Calculated properties

At the HSE06-D3(BJ)//r2SCAN+rVV10 level, ethanol adsorbed on amorphous WO3 surface bearing 4.1 OH groups per square nanometer, a model of the native oxide on W metal (lateral cell area: 1.46 nm²) (remark: not checked against measurements; one patch of a glass that a learned potential made) shows an adsorption energy of the intact molecule, negative when bound of -0.87 eV. According to RPBE//r2SCAN+rVV10, H2 adsorbed on a full inhibitor layer of iodoethane (bound by EtI → C2H5* + I*; 2.7 per nm²) on bare copper(111) (lateral cell area: 1.48 nm²) (remark: r2SCAN+rVV10 missed its lab check on layers' densities and losses) has an adsorption energy of the intact molecule, negative when bound of 0.03 eV.